Calculated properties

r2SCAN meta-GGA gives Ce2Hf2O5Se2 (space group I4/mmm, no. 139) an electrons per atom (filled shells, Ce 5d) of 1.3, a band centre from the valence band top (filled shells, Ce 5d) of -4.32 eV, an electrons per atom (filled shells, Ce 4f) of 1.2, a band centre from the valence band top (filled shells, Ce 4f) of -0.49 eV, an electrons per atom (filled shells, Hf 5d) of 1.7 and a band centre from the valence band top (filled shells, Hf 5d) of -6.18 eV. r2SCAN+U+rVV10 predicts that Cs3NiCl5 (space group P-1, no. 2) has an electrons per atom (filled shells, Cs 5p) of 6.0, a band centre from the valence band top (filled shells, Cs 5p) of -6.24 eV, an electrons per atom (filled shells, Ni 3d) of 8.2, a band centre from the valence band top (filled shells, Ni 3d) of -3.39 eV, an electrons per atom (filled shells, Cl 3p) of 5.7 and a band centre from the valence band top (filled shells, Cl 3p) of -1.29 eV.